First-principles data

Cu3 Ge2 Sr1 in P63/mmc / HISS / density of electronic states g(E) within roughly 0.4 eV on either side of the Fermi level: 0.318 states/eV per atom
Bi1 Mg5 Rh6 (010) surface in Cmmm, film thickness 6.6 Å / DFT (PBEsol) / surface energy per unit area: 1.83 J m⁻²
Ca1 O8 Ti2 W1 (010) surface in C2/m, film thickness 9.6 Å / MACE-MPA-0 (machine-learned potential) / surface energy per unit area: 0.81 J m⁻²
cinnabar-type mercuric oxide, Be(Hg), x_Be = 8.33% / GW (G₀W₀@r2SCAN) / calculated maximum bandgap in the neighbourhood of the Fermi energy: 2.257 eV / calculated highest occupied to lowest unoccupied eigenvalue gap: 2.257 eV; vs lab value: undoped HgO (Pnma): band gap 2.21 eV (300 K)
Cd4 S4 Se1 Zn1 in P1 / WC / calculated band-gap energy: 1.11 eV
Cu5 Pt1 Sc6 (010) surface in Cmmm, film thickness 13.6 Å / hybrid DFT (HSE06) (remark: doubtful: it includes the strain energy of another functional's geometry) / surface energy per unit area: 1.41 J m⁻²
Al1 As2 Ga1 in P3m1, neutral V(Al) (site 2 of 3), 48-site supercell / PBEsol+D3(BJ) (remark: doubtful) / net spin magnetisation per cell: 0.987 Bohr magnetons
Zn7S6Te in R3m, neutral S vacancy (site 3 of 6), 42-atom cell, from the pure elements / hybrid DFT (HSE06) (remark: doubtful: it includes the strain energy of another functional's geometry) / ΔEf: 3.97 eV
MnCo4Ni4, (100) film, about 11 Å thick (on the ordered crystal's own axes) / hybrid DFT (HSE06) / calculated band-gap energy: 0.00 eV
Ru3IrCu2Al6 in P4/mmm, neutral O interstitial, 48-atom cell, from the pure elements / BEEF-vdW (remark: doubtful: it includes the strain energy of another functional's geometry) / ΔEf: -1.77 eV
La2 S1 Te2 in Cmc21, Bi(Te) (10-fold site), 1 in every 12 substituted / TM (remark: doubtful: it includes the strain energy of another functional's geometry) / substitution energy E_sub: 2.26 eV
Mo2 N4 Nb1 Ru1 in P3m1, neutral V(Ru), 32-site supercell / SG4 / density of electronic states g(E) within roughly 0.4 eV on either side of the Fermi level: 0.404 states/eV per atom